According to r2SCAN meta-GGA, a (100) slab of wurtzite-derived Mg$_2$SbN$_3$ has a valence band maximum below the vacuum level of 5.06 eV.

At the r2SCAN+D4 level, a (10-1) slab of Ge$_2$P$_2$Se$_6$ (space group P2$_1$/c, no. 14) shows a valence band maximum below the vacuum level of 5.72 eV.

At the r2SCAN meta-GGA level, a (10-14) slab of RbLuO$_2$ (space group R-3m, no. 166) shows a valence band maximum below the vacuum level of 3.49 eV.

At the r2SCAN+rVV10 level, the (10-14) surface of LaCu3S3 (space group R-3c) shows a valence band maximum below the vacuum level of 4.63 eV.

At the r2SCAN meta-GGA level, the (100) surface of ScInAl2O6 (space group Pmc21) shows a valence band maximum below the vacuum level of 5.70 eV.

At the r2SCAN+rVV10 level, a (001) slab of Ga$_3$Te$_2$S (space group Cmcm, no. 63) shows a valence band maximum below the vacuum level of 5.44 eV.

According to r2SCAN meta-GGA, a (11-20) slab of TlCu$_{14}$In$_7$Ga$_6$O$_{28}$ (space group P-3, no. 147) has a valence band maximum below the vacuum level of 4.72 eV.

According to r2SCAN meta-GGA, the (001) surface of Bi2PdO4 (space group P4/ncc) has a valence band maximum below the vacuum level of 4.58 eV.

At the r2SCAN meta-GGA level, a (110) slab of silver orthovanadate (space group P-43n, no. 218) shows a valence band maximum below the vacuum level of 5.61 eV.

At the r2SCAN+D4 level, a (100) slab of As$_2$Se$_2$S (space group C2/m, no. 12) shows a valence band maximum below the vacuum level of 5.38 eV.

According to r2SCAN meta-GGA, a (2-10) slab of Ba$_{24}$HgHf$_5$O$_{36}$ (space group P-1, no. 2) has a valence band maximum below the vacuum level of 3.46 eV.

According to r2SCAN+rVV10, a (11-1) slab of TaVO$_4$ (space group P2/c, no. 13) has a valence band maximum below the vacuum level of 5.02 eV.

At the r2SCAN meta-GGA level, a (210) slab of AlThF$_7$ (space group P2$_1$2$_1$2$_1$, no. 19) shows a valence band maximum below the vacuum level of 9.88 eV.

According to r2SCAN+rVV10, a (110) slab of chalcopyrite-ordered Ga$_2$SbAs has a valence band maximum below the vacuum level of 4.93 eV.

According to r2SCAN meta-GGA, the (11-20) surface of 6H-AlN (space group P63mc) has a valence band maximum below the vacuum level of 5.80 eV.

According to r2SCAN meta-GGA, a (001) slab of KNaSnS$_3$ (space group Pnma, no. 62) has a valence band maximum below the vacuum level of 3.41 eV.

At the r2SCAN meta-GGA level, a (21-1) slab of RbAgZrTeS$_2$ (space group P2$_1$/m, no. 11) shows a valence band maximum below the vacuum level of 4.34 eV.

According to r2SCAN meta-GGA, a (80-1) slab of Cu$_4$Mg$_4$NiO$_9$ (space group C2/m, no. 12) has a valence band maximum below the vacuum level of 4.64 eV.

According to r2SCAN meta-GGA, a (01-12) slab of magnesium dichromate (space group R-3m, no. 166) (treated as non-magnetic) has a valence band maximum below the vacuum level of 8.26 eV.

At the r2SCAN meta-GGA level, the (0001) surface of Ba6Sc2Al3IrO15 (space group P-6m2) shows a valence band maximum below the vacuum level of 2.81 eV.

At the r2SCAN+rVV10 level, a (100) slab of ScGaO$_3$ (space group C2/m, no. 12) shows a valence band maximum below the vacuum level of 6.73 eV.

At the r2SCAN meta-GGA level, a (001) slab of aluminum phosphide (space group P2/m, no. 10) shows a valence band maximum below the vacuum level of 5.90 eV.

According to r2SCAN+rVV10, the (11-20) surface of KAlSi3CS6 (space group R3m) has a valence band maximum below the vacuum level of 5.26 eV.

According to r2SCAN+rVV10, a (001) slab of Ba$_3$GaSb$_3$ (space group Cmce, no. 64) has a valence band maximum below the vacuum level of 3.29 eV.